Computed values

Na2TlInBr4 (P2/m) by PBEsol -> reciprocal of the direction-averaged inverse hole effective mass 0.774 m_e, Hill shear modulus 8.59 GPa, aggregate Young's modulus Y (VRH) 22.62 GPa, Hill-averaged Poisson ratio 0.317, longitudinal acoustic velocity (polycrystalline average) 2.619 km s⁻¹
ordered NaMgAs₀.₅Sb₀.₅ (P4mm) by PBEsol -> reciprocal of the direction-averaged inverse hole effective mass 0.434 m_e, Hill shear modulus 18.54 GPa, aggregate Young's modulus Y (VRH) 46.54 GPa, elastic constant C11 71.08 GPa, elastic constant C12 6.75 GPa
ordered Hg₀.₄Mg₀.₆S₀.₈Se₀.₂ (R3m) by r²SCAN -> reciprocal of the direction-averaged inverse hole effective mass 0.314 m_e
SrHfV₂O₈ (C2/m) by BLYP+U -> reciprocal of the direction-averaged inverse hole effective mass 2.296 m_e
BaSr4N2S2 (C2/m) by r²SCAN -> reciprocal of the direction-averaged inverse hole effective mass 1.985 m_e, highest Gamma-point phonon wavenumber of the calculated cell 380.9 1/cm, energy relative to the composition-weighted average of Sr₅N₂S₂ and Ba₅N₂S₂ in their C2/m forms 6.300 meV atom⁻¹
NaH₃N₃C₃O₃Cl (R3m) by r²SCAN (remark: doubtful) -> reciprocal of the direction-averaged inverse hole effective mass 7.156 m_e
ordered CdGe₀.₅Si₀.₅As₂ (I-4) by r²SCAN+SOC -> reciprocal of the direction-averaged inverse hole effective mass 0.096 m_e
ordered Ag₂AuTa₀.₅Nb₀.₅Se₁.₅S₂.₅ (Pm) by r²SCAN -> reciprocal of the direction-averaged inverse hole effective mass 0.635 m_e, highest Gamma-point phonon wavenumber of the calculated cell 389.2 1/cm, energy relative to the composition-weighted average of Ag₄Au₂TaNbS₈ and Ag₄Au₂TaNbSe₈ in their P-4m2 forms -4.133 meV atom⁻¹
BiYF₆ (Fm-3m) by GAM -> reciprocal of the direction-averaged inverse hole effective mass 0.832 m_e
Hg2MoWO8 (C2) by r²SCAN+D3(BJ) -> reciprocal of the direction-averaged inverse hole effective mass 2.768 m_e, highest Gamma-point phonon wavenumber of the calculated cell 934.1 1/cm, energy relative to the composition-weighted average of HgWO₄ and HgMoO₄ in their C2/c forms -0.483 meV atom⁻¹
Rb₂SrCdAs₂ (P-4m2) by MN15-L (remark: doubtful) -> reciprocal of the direction-averaged inverse hole effective mass 0.903 m_e
LiN3 (R-3m) by SCAN+rVV10 (remark: doubtful) -> reciprocal of the direction-averaged inverse hole effective mass 1.889 m_e